Simulation summary

[GW (G₀W₀@r²SCAN)] SrGaH5 (P21, no. 4): theoretical E_gap = 4.92 eV
[HSE06] Sc3AgIn2 (P4/mmm, no. 123): N(E) within ~0.2 eV of EF = 0.420 states/eV per atom
[PET-OMAD-S (machine-learned potential)] NaAuSe2 (C2/m, no. 12): G_VRH = 10.98 GPa, VRH-averaged elastic modulus E = 29.28 GPa, Poisson's ratio (Hill) = 0.334, polycrystalline longitudinal sound velocity = 2.681 km s⁻¹, transverse sound velocity vt of the polycrystalline aggregate = 1.338 km s⁻¹, ΘD (elastic) = 151.7 K
[GGA-PBEsol] Sr2AuP (Fm-3m, no. 225) (remark: without LO-TO splitting): highest phonon wavenumber at q = 0 (without LO–TO splitting) = 156 cm⁻¹
[GGA-PBEsol] MgLaCuP2 (P3m1, no. 156): me* = 0.47 mₑ
[r²SCAN] SrZrPt2 (P4/mmm, no. 123): formation energy from the elements = -0.99 eV/atom
[HSE06+D3(BJ)] In5GaSe3S3 (P3m1, no. 156): theoretical direct band gap = 1.360 eV, direction-averaged hole mass mh (harmonic mean) = 0.300 mₑ, G_VRH = 19.94 GPa, VRH-averaged elastic modulus E = 50.22 GPa, C11 = 85.75 GPa, C12 = 27.45 GPa
[MVS] LaZnSi (P63/mmc, no. 194): N(E) within ~0.2 eV of EF = 0.698 states/eV per atom